Calculated properties

| compound | space group | case | functional | remark | result |
|---|---|---|---|---|---|
| zircon-type hafnium orthosilicate | - | Si-site P complexed with O-site N (P_Si–N_O), charge -1, spin 1/2, about C1 symmetry, nucleus: N with 1 P at 1.56 Å and 2 Hf at 2.10 to 2.20 Å, part of the defect, 4.35 Å from the atom with the most spin | HSE06 | this charge is never the stable one | isotropic hyperfine parameter A_iso of ¹⁴N 0.94 MHz; ¹⁴N anisotropic hyperfine constant b (A∥ = a + 2b) 0.08 MHz; quadrupolar coupling constant C_Q for nitrogen-14 1.56 MHz; EFG asymmetry (V_xx − V_yy)/V_zz 0.05; spin-up minus spin-down electron count in the atom's Voronoi cell 0.001 electrons |
| B-on-Si substitution at the tetragonal-MoSi2(110)/Ru(0001) coincidence interface | - | solute coverage 1 atom per 1.24 nm², 7:19 coincidence cell, 4.2° rotation, Ru strained 1.6% and 1.3% | RPBE | the same calculation in r2SCAN missed its lab check; an idealized interface, with no sites tried inside the Ru; the conductor would break within itself first | Rice-Wang change in cleavage work per impurity atom (negative when embrittling), impurity left on the Ru side of the cleaved interface -0.02 eV |
| amorphous In-Ga-Zn-O (In:Ga:Zn = 2:3:1) | - | O atom (bonded to 1 In and 3 Ga; 2.95 Å from the defect) at an O vacancy holding two H (charge +2; as one H on metal and a hydroxyl; the missing O was bonded to 1 In, 2 Ga and 1 Zn; nearest metals Ga at 1.8 Å, Ga at 2.3 Å, In at 2.4 Å, Zn at 2.8 Å and Ga at 3.4 Å) | r2SCAN | such values missed their lab check; a learned potential made the glass | ¹⁷O QCC (C_Q) 3.00 MHz; electric-field-gradient (EFG) asymmetry η 0.55 |
| amorphous HfO2 with one added Zn atom | - | charge state q = 0, lowest-energy site per supercell, averaged over supercells | PBEsol on r2SCAN geometries | not checked against measurements; a learned potential made the glass; charge or spin leaves the guest in some cells; the glass settled further in some cells | solution energy relative to bulk Zn 1.60 eV; formation energy with μ_Zn set to the energy of an isolated Zn atom 0.02 eV |
| Ge–Si bond-breaking reaction in the etching of SiGe by aqueous HF2⁻ with NH4⁺, modeled by the GeH(OH)2-SiH3 cluster | - | explicit solvation by 3 extra waters, 1 molar etchant in preassociated form, associative channel, distinct from the lowest channel identified | ωB97M-V/C-PCM//B3LYP-D4 | this method missed its lab check; rough, as a constrained structure stands in for a saddle; ωB97M-V's barriers for Ge and SiGe are far above those from measured etch rates | activation free energy at 25 °C (largest rise from the reactants or any earlier minimum) 158.3 kJ mol⁻¹ |
| gas-phase protonolysis TS for Ta(CH3O)3(NH2)2 + NH3 → Ta(CH3O)2(NH2)3 + CH3OH | - | reaction path with 2S+1 = 1 | ωB97X-D3(BJ) | - | breaking Ta–O bond length 2.28 Å; Mayer bond order of the scissile tantalum–oxygen bond 0.43; breaking H–N bond length 1.37 Å; Mayer bond order of the scissile hydrogen–nitrogen bond 0.38; distance between the Ta and N atoms of the bond being made 2.23 Å; Ta–N Mayer bond order (forming bond) 0.67 |
| hexagonal N6Ta5 | P63/mcm | interstitial Be atom (Be_i) | RPBE on r2SCAN geometries | not checked against measurements | solution energy of Be relative to bulk Be 1.27 eV |
| wurtzite aluminum nitride | P63mc | Al-site Pt (Pt_Al), q = +1, S = 2/2, without phonon–carrier scattering, orientational average | PBEsol (partly with r2SCAN force constants) + T-matrix and Boltzmann transport | the same calculation in r2SCAN missed its lab check on dopants that give free carriers; the defect's scattering is probably a little low; leaves out scattering by the defect's spin or reorientation | lattice contribution to the thermal conductivity at room temperature with 1 × 10¹⁷ defects per cm³ 309 W/(m K); lattice thermal conductivity (LTC) with 1 × 10^18 defects/cm^3 at room temperature 291 W/(m K); lattice thermal conductivity at room temperature for a defect concentration of 1 × 10¹⁹ cm⁻³ 225 W/(m K); κ_ph (T = 300 K, N_def = 1 × 10²⁰ cm⁻³) 96.3 W/(m K); phonon heat conductivity for 1 × 10²¹ defects per cubic centimeter at room temperature 21.8 W/(m K) |
| InGaZnO4 in non-crystalline form | - | reaction Zn-O + H2 → Zn-H + H-O of one molecule with one Zn-O bond, bond with the minimum transition-state energy among those sampled | r2SCAN+rVV10 | barely checked against measurements; a learned potential made the glass; probably about 0.2 eV too low, to judge by coupled cluster on molecules; the search is unsure in glasses with a metal; reducing the cations instead may be far more favourable | energy barrier relative to the most stable pre-reaction complex at the bond 0.91 eV |
| diamond (Fd-3m structure) in which germanium substitutes for 0.781% of the carbon atoms (1.4×10²¹ impurities per cubic centimeter) | - | neutral dopants on a regular lattice, r2SCAN cell of the dopant-free crystal, SOC off | LAK on r2SCAN geometries | not checked against measurements | doping-induced shift of the lowest sublevel of the split valence band edge -1.070 eV; spectral weight of the lowest sublevel of the split valence band edge 8 %; doping-induced shift of the second-lowest VBM-derived level 0.140 eV; spectral weight in the next-to-lowest level arising from valence band edge splitting 90 % |
| lone strontium atom on a free-standing one-layer 1T-SnS2 membrane with one missing S atom in the top face | - | - | RPBE on r2SCAN+rVV10 geometries | the same calculation in r2SCAN+rVV10 missed its lab check; the highest hop lies on one face, not in the crossing | ΔE_TS for passing through the sheet (ref. adatom on pristine sheet) 0.61 eV |
| fluorinated (-111) surface of monoclinic HfO2 with 18.3 F atoms per nm² | - | reaction Hf* + F* + CH3SH(g) → Hf(SCH3)* + HF(g) at a top Hf atom (originally bonded to 6 F; already out on the surface, 6.3 Å from its lattice site), reconstructed surface, 1.31 nm² cell | RPBE//r2SCAN+rVV10 | not checked against measurements; the surface has many rebuilt forms, and lower ones may exist; the surface is metastable, as it has a lower form | reaction energy ΔE for taking up the ligand 2.18 eV |
| amorphous In-Ga oxide (In:Ga = 3:1) | - | In atom (bonded to 5 O and 1 H; to 6 O without the defect; 2.17 Å from the defect) at an O vacancy holding two H (charge +2; as one H on metal and a hydroxyl; the missing O was bonded to 3 In and 1 Ga; nearest metals Ga at 2.0 Å, In at 2.1 Å, In at 2.2 Å, In at 2.4 Å and In at 3.6 Å) | r2SCAN | not checked against measurements; a learned potential made the glass; without the cell's charged background, about 0.2 eV higher per unit of positive charge; with the core hole its sign may differ | initial-state In 1s binding energy relative to the average for indium in the defect-free film 0.25 eV; defect-induced initial-state shift in the In 1s binding energy of the same atom 0.51 eV |
| hydroxylated hexagonal La2O3(0001), with 10.0 OH per nm² | - | C atom (bonded to H and 2 O, and to O of the surface) of intact adsorbed HCOOH, coverage 0.83 per nm² | r2SCAN on r2SCAN+rVV10 geometries | one of several forms of this termination; the surface is metastable, as it has a lower form; at best metastable, as a reacted form is lower; a bond of the surface opens; a little less sure, as it converged slowly | atoms-in-molecules (AIM) charge on C with the core vacancy present and its charge counted 0.45 e; change in adsorbate Bader electron population from the ground state to the core-hole state (overestimates electron transfer) 0.57 |
| reaction SiH3Cl* → SiH3* + Cl* on Si-terminated MnP-type RhSi(011) (axes b < a < c) precovered with 8.8 Cl per nm² | - | periodic surface cell of 1.58 square nanometres | rev-vdW-DF2 | this method missed its lab check on clean surfaces' barriers; it binds differently on the clean surface; the clean surface's value is doubtful | TS energy shift, covered minus clean surface, gas-referenced 1.83 eV |
| amorphous gallium zinc oxide with an atomic Ga:Zn ratio of 2:1 | - | Ga atom (bonded to 4 O; 3.99 Å from the defect) at interstitial H (charge -1; as a hydroxyl; nearest metals Ga at 2.4 Å, Zn at 2.4 Å, Zn at 2.5 Å, Ga at 3.0 Å and Ga at 3.4 Å) | HSE06 on r2SCAN geometries | such values missed their lab check; a learned potential made the glass; metals trap two of the electrons; includes a lasting rearrangement of the glass; the sign means little, as η is near 1 | ⁷¹Ga quadrupolar coupling constant C_Q -8.8 MHz |
| hydroxyl-covered monoclinic HfO2(001) with 7.6 bridged OH groups per nm² | - | loss peak (mostly the O-H stretch of hydrogen-bonded OH bonded to two Hf; the 2nd highest in wavenumber of 3 such) in the infrared difference spectrum (after less before, reacting groups only, field normal to the surface, 20 cm-1 line width) of the step O-H* + (O)2HfCl2* → (O)3HfCl* + HCl (earlier: HfCl4 binds at O-H and loses Cl as HCl, then the grafted group loses Cl as HCl to another O-H; one surface proton had also moved), slab model with a cell area of 1.1 nm² | r2SCAN+rVV10 | such values missed their lab check in r2SCAN+rVV10; the product may have lower forms | harmonic vibrational frequency 3321 1/cm |
| clean Cu2O(111) | - | C atom (in C6H16NSi; bonded to H, N and 2 C; one of 2 alike) of reacted SiH3(NiPr2) (split into C6H16NSi (on Cu and O) and H (on Cu)), coverage 0.81 × 10¹⁴ cm⁻² | PBEsol ΔSCF on r2SCAN+rVV10 geometries | not checked against measurements; another termination may be more stable; the surface is metastable, as it has a lower form; includes a rearrangement of the slab; other products may be lower; less sure, as electrons probably drifted into a level that the hole pulls down | core-level C 1s binding-energy shift (relative to C bonded to H, N and 2 C in gaseous SiH3(NiPr2)) 0.02 eV |
| monoclinic zirconium dioxide | - | Zr-site Y complexed with O-site N (Y_Zr–N_O), charge +1, spin 1/2, on the O site with 3 Zr at a mean 2.09 Å, about C1 symmetry, nucleus: N with 1 O at 1.38 Å, 2 Zr at 2.17 to 2.28 Å and 1 Y at 3.02 Å, part of the defect and with the most spin | HSE06 | - | isotropic hyperfine parameter A_iso of ¹⁴N 32.1 MHz; ¹⁴N anisotropic hyperfine constant b (A∥ = a + 2b) 39.8 MHz; quadrupolar coupling constant C_Q for nitrogen-14 -6.80 MHz; EFG asymmetry (V_xx − V_yy)/V_zz 0.52; spin-up minus spin-down electron count in the atom's Voronoi cell 0.776 electrons; integrated s spin density inside the atomic PAW sphere 0.021 electrons |
| amorphous In-Ga-Zn oxide (In:Ga:Zn = 2:1:3) | - | O atom (bonded to 3 In and 1 Zn; 2.90 Å from the defect) at interstitial H (charge -1; as H on metal; nearest metals Zn at 1.7 Å, Zn at 1.9 Å, Zn at 2.5 Å, Zn at 2.8 Å and Zn at 3.1 Å) | HSE06 on r2SCAN geometries | such values missed their lab check; a learned potential made the glass; usually not the lowest form at this charge; includes a lasting rearrangement of the glass | ¹⁷O QCC (C_Q) -2.12 MHz |
| O diffusion along the Σ9 (221)[1-10] symmetric tilt grain boundary in fcc Au | - | - | RPBE | the same calculation in r2SCAN missed its lab check | activation energy for diffusion along [1-10] (including any defect formation energy) 0.20 eV; activation energy for diffusion along [11-4] (including any defect formation energy) 0.62 eV; activation energy in the easiest direction minus the bulk value -0.37 eV; activation enthalpy of s·δ·D_gb relative to volume diffusion, lowest-energy direction -0.67 eV |
| the aqueous equilibrium [Mg(HSO4)(H2O)5]⁺ ⇌ [Mg(SO4)(H2O)5] + H⁺ | - | ligand, in any protonation state: sulfate | ωB97M-V/SMD//B3LYP-D4 with 12 explicit outer waters | this method missed its lab check; the method's mean absolute error on like measurements is 1.6 log units | −log K_a at 25 °C 0.0; standard reaction Gibbs energy at 25 °C 0.1 kJ mol⁻¹ |
| transition state in the aqueous oxidation of the Si-B bond of SiH2(OH)-BH3⁻ (a cluster model of boron-doped silicon) by H2O2 with HCl | - | 3 further explicit waters, etchant at 1 mol/L, its parts already together, one-step oxidation; at this point: Si-O forms, B-O forms, Si-B breaks, O-O breaks and H transfer | ωB97M-V/SMD//B3LYP-D4 | - | Si-B Wiberg bond order (bond to the leaving group) 0.90; IAO-derived charge of the silicon center 0.97 e; net atomic charge of the leaving B from IAO population analysis -0.67 e; WBI(Si–O, forming) 0.14 |
| the third transition state in the aqueous cleavage of the Si-O bond of Si(OH)3-OHf(OH)3 (a cluster model of a silicate of Hf) by F⁻ | - | 3 further explicit waters, etchant at 1 mol/L, associative path; at this point: Si-O breaks | ωB97M-V/SMD//B3LYP-D4 | - | Si-O Wiberg bond order (bond to the leaving group) 0.24; IAO-derived charge of the silicon center 1.92 e; net atomic charge of the leaving O from IAO population analysis -0.84 e |
| 4H-silicon carbide | P63mc | interstitial O atom complexed with Si-site Sc (O_i–Sc_Si), 4H polytype, charge state -1, point group Cs | r2SCAN | - | O-C bond distance at the defect site 1.411 Å; total spin magnetic moment 0 Bohr magnetons |
| an extra Co atom in hydrogenated amorphous silicon carbonitride (SiCN:H) with 21% H | - | charge 0, mean over cells | HSE06 on r2SCAN geometries | not checked against measurements; the glass is a bond-switching model; the guest binds to a flaw of the glass in some cells; charge or spin leaves the guest in some cells; an electronic state is unsure | migration energy barrier to a distance of 10 Å, referenced to the lowest site 2.31 eV |
| reaction RuO(EtCp)* → RuO* + (EtCp)* on Ru(10-11) | - | - | optB88-vdW//rev-vdW-DF2 | the same calculation in rev-vdW-DF2 missed its lab check; DFT didn't follow the whole path | intrinsic activation energy of the surface step, from the adsorbed reactant 1.33 eV |
| Cu | Fm-3m | randomly placed Hf atoms on Cu sites, 12.0 per 100 lattice sites | r2SCAN on PBEsol geometries | - | rough proportion of the projected density of states (PDOS) at the Fermi energy due to copper 71 %; rough proportion of the projected density of states (PDOS) at the Fermi energy due to hafnium 29 % |
| amorphous In-Ga-Zn oxide (In:Ga:Zn = 1:1:4) | - | O atom (bonded to 4 Zn; 3.93 Å from the defect) at an O vacancy holding one H (charge +1; as H on metal; the missing O was bonded to 1 In and 2 Zn; nearest metals Zn at 1.7 Å, Zn at 1.7 Å, Zn at 2.8 Å, In at 3.0 Å and In at 3.3 Å) | r2SCAN | such values missed their lab check; a learned potential made the glass; includes a lasting rearrangement of the glass; the sign means little, as η is near 1 | ¹⁷O QCC (C_Q) -2.80 MHz; electric-field-gradient (EFG) asymmetry η 0.97 |
| BN | F-43m | Be on B's site next to interstitial H, charge -1, spin 1/2, about C3v symmetry, nucleus: B with 4 N at 1.54 to 1.59 Å and 1 H at 1.62 Å, 1.62 Å from the atom with the most spin, mean of 3 alike | HSE06 | this charge is never the stable one; in a test radical the isotropic part was over 25% off the all-electron value | boron-11 hyperfine tensor eigenvalue closest to zero -1.34 MHz; intermediate-magnitude principal value of A(¹¹B) -1.68 MHz; largest-magnitude principal value of A(¹¹B) 6.05 MHz; core polarisation term of the ¹¹B isotropic HFCC 1.24 MHz |
| MoO2Cl2 on mono-Br-terminated Si(100)-(2×1), both dimer atoms carrying one Br each | - | coverage 0.85 per nm², reacted: MoO2Cl2Br (with Br from the surface, on Si) | rev-vdW-DF2//r2SCAN+rVV10 | not checked against measurements; other products may be lower | ΔE_ads, reactive, from the gas phase (exothermic < 0) -0.32 eV |
| the gas-phase dissociative electron attachment e⁻ + SbH2(NHtBu) → SbH2 + NHtBu⁻ | - | - | ωB97M-V//ωB97X-D3(BJ) | not checked against measurements | thermochemical onset at 0 K 1.58 eV |